{"formula": "Fr2CsH3", "sg": "Cmcm", "xc": "r2SCAN, harmonic", "ω_max(Γ) (r2SCAN, no LO-TO splitting) [cm-1]": 639, "lowest zone-centre optical mode frequency calculated with r2SCAN (negative if imaginary) [cm-1]": 18, "highest frequency in the r²SCAN phonon dispersion [cm-1]": 708, "DFT (r2SCAN) frequency of the lowest-lying period-doubling lattice mode (imaginary taken as negative) [cm-1]": -4}